Simulation summary

A sheet of VTe2 (space group R3m) (1 layer) was studied in rev-vdW-DF2 (remark: doubtful: the gap is so narrow that the bands may be crossed or inverted), where its computed E_gap equals 0.12 eV.
the RbAu2AsS4 (100) surface (space group I222) (9.3 Å thin film) was studied in vdW-DF-C09 (remark: doubtful: it includes the strain energy of another functional's geometry), where its surface energy equals 0.44 J m-2.
The (101) surface of Ta5Nb4Pt (space group P4/mmm) (9.6 Å film) was studied in DFT (r2SCAN), where its average nearest-neighbor distance equals 2.732 Å, its slab thickness between the outermost nuclei equals 8.585 Å and its minimum nearest-neighbour distance equals 2.644 Å.
Within DFT-PBEsol, the In5N2As2Sb (11-20) surface (space group R3m) (6.0 Å thin film) is found to have an electron affinity (EA) of 4.55 eV.
the SbVO4 (001) surface (space group P21/c) (5.2 Å thin film) was studied in DFT-PBEsol (remark: not the ground state), where its surface energy equals 0.14 J m-2.
Within DFT-PBEsol, CrPd3Pt (space group Cm) is found to have a Poisson's ratio (Hill) of 0.339, a longitudinal sound velocity vl (polycrystalline) of 4.737 km/s, an aggregate shear-wave velocity VS of 2.336 km/s and a θD from the mean sound velocity of 321.5 K.
In2HfSiO7 (space group Cm) was studied in DFT (r2SCAN), where its D_calc equals 6.118 g/cc, its average nearest-neighbor distance equals 1.828 Å, its lattice parameter a equals 6.605 Å, its cell parameter along the b axis equals 8.819 Å, its c-axis length equals 5.207 Å and its β angle of the conventional unit cell equals 101.1 degrees.
Within hybrid DFT (HSE06), Ca2ScCu9 (space group C2/m) (remark: doubtful: it includes the strain energy of another functional's geometry) is found to have an enthalpy of formation of -0.07 eV/atom.
ZrSnO4 (space group I41/a) was studied in MACE-MPA-0 (machine-learned potential), where its enthalpy of formation equals -2.60 eV/atom.
Within r2SCAN+D3(BJ)-ATM, the (10-10) surface of MgPdF6 (space group R-3) (4.3 Å film) is found to have a surface energy of 0.92 J m-2.
Within TM, Co_{Ni} in NbNi2Si2 (space group I4/mmm) (on 1 of 10 sublattice sites) (remark: doubtful: it includes the strain energy of another functional's geometry) is found to have a substitution energy E_sub of 0.18 eV.
The (001) surface of GdNbO4 (space group P2/c) (10.6 Å film) was studied in hybrid DFT (HSE06), where its magnetization M equals 1.17 μB/atom.